Simulation summary

Within rev-vdW-DF2, antifluorite lithium telluride is found to have an E_form of -1.06 eV/atom. In the lab, it shows a formation enthalpy of -85 kcal/mol, or -1.23 eV/atom (298 K).

Within hybrid DFT (HSE06), Rb3Nb2AsSe11 (Cc) is found to have an E_form of -0.85 eV/atom.

Within DFT (PBEsol), orthorhombic terbium manganite is found to have an E_form of -2.71 eV/atom.

Within rev-vdW-DF2, CsHoZnTe3 (Cmcm) is found to have an E_form of -1.10 eV/atom.

antifluorite Na2Se (Fm-3m) was studied in DFT (r2SCAN), where its E_form equals -1.27 eV/atom. Experimentally, Na2Se (Fm-3m) has a formation enthalpy of -337.7 kJ/mol, or -1.167 eV/atom (single crystal, 298.15 K, average of two measurements, solution calorimetry).

mullite-type Bi2Fe4O9 was studied in DFT (PBE), where its E_form equals -1.25 eV/atom.

Rb2CuCl4 (rubidium tetrachlorocuprate) (Cmce) was studied in optB88-vdW, where its E_form equals -1.61 eV/atom.

L12 LaPd3 (Pm-3m) was studied in AM05, where its E_form equals -0.78 eV/atom.

hexagonal rhenium diboride (P63/mmc) was studied in r2SCANh, where its E_form equals -0.48 eV/atom.

antifluorite potassium selenide was studied in LAK, where its E_form equals -1.29 eV/atom. As measured, it has a formation enthalpy of -372.6 kJ/mol.

witherite (BaCO3) (Pnma) was studied in hybrid DFT (HSE06), where its E_form equals -2.37 eV/atom. In the lab, it shows a formation enthalpy of -2.525 eV/atom (298 K).

Within MS2, wurtzite cadmium selenide is found to have an E_form of -0.58 eV/atom. As measured, CdSe (P63mc) has a formation enthalpy of -32.6 kcal/mol, or -0.707 eV/atom (300 K).